BiF6Y [Pmn2_1] by r2SCAN => hole self-trapping energy 1.05 eV, STH level depth 2.44 eV
HfO2: monoclinic HfO2 with 1 N and 1 H added, structure 0c184a by PBEsol => total energy change from the initial state -1.32 eV